First-principles data

formula & space group & functional & VRH shear modulus G [GPa] & E$_{Hill}$ [GPa] & elastic stiffness constant C$_{11}$ [GPa] & elastic stiffness constant C$_{12}$ [GPa] & elastic stiffness constant C$_{13}$ [GPa] & elastic stiffness constant C$_{33}$ [GPa] \\
\hline
Zr$_4$SiC$_2$Sb & P$\bar{6}$m2 & MACE-MPA-0 (machine-learned potential) & 81.54 & 207.6 & 244.7 & 96.56 & 108.6 & 255.9 \\